r2SCAN+U+rVV10 gives CaTiF$_{5}$(11$\bar{2}$) in C2/c, #15 a surface formation energy of 0.6 J m⁻².
r2SCAN+rVV10 predicts that Bi$_{4}$SbS$_{7}$(201) in Cm, #8 (remark: perhaps lowered by a distortion) has a surface formation energy of 0.3 J m⁻².
r2SCAN+rVV10 gives NaTi$_{5}$O$_{4}$(0001) in P6$_{3}$/mmc, #194 a surface formation energy of 1.2 J m⁻².
r²SCAN gives Pt$_{4}$Be(310) in I4/m, #87 a surface formation energy of 1.5 J m⁻².